DFT results

| compound | theory | remark | dissociation energy at 0 K [eV] |
|---|---|---|---|
| gas-phase dissociation MgCl(SMe)⁺ → Mg(SMe) + Cl⁺ | ωB97M-V//ωB97X-D3(BJ) | not checked against measurements | 9.02 |
| gas-phase dissociation WCp(CO)2⁺ → W(CO)2⁺ + Cp | ωB97M-V//ωB97X-D3(BJ) | not checked against measurements; a ground state's spin is unsure | 5.34 |
| reaction GaHFCl⁺(g) → GaFCl(g) + H⁺(g) | ωB97M-V//ωB97X-D3(BJ) | not checked against measurements | 5.32 |
| F⁻ formation from gas-phase IrF(CO)⁻ by neutral loss of Ir(CO) | ωB97M-V//ωB97X-D3(BJ) | not checked against measurements | 3.86 |